HSE06 predicts that ordered Ca4NSbTe0.5Se0.5 (Amm2) (remark: without LO-TO splitting) has a maximum zone-center phonon frequency (no LO-TO splitting) of 470 cm-1.

HSE06 gives W2Mo2Si7Ge (I4mm) a density of electronic states g(E) within roughly 0.4 eV on either side of the Fermi level of 0.066 states/eV per atom.

PET-MAD-S 1.6 (machine-learned potential) predicts that Ga5P4Sb (Imm2) (+0.5% biaxial strain in the (100) plane) has an average volume per atom of 21.9 Å3/atom.

PBEsol gives AlInMn (P4_2/mmc) (remark: not the ground state) an average volume per atom of 17.9 Å3/atom.